| Crystal | Case | Functional | Remark | Thermochemical threshold at 0 K [eV] |
|---|---|---|---|---|
| gas-phase ion-pair formation e⁻ + Ru(cod)(CO)2 → Ru(CO)2⁻ + cod⁺ + e⁻ | cod: 1,5-cyclooctadiene | ωB97M-V//ωB97X-D3(BJ) | not checked against measurements | 10.01 |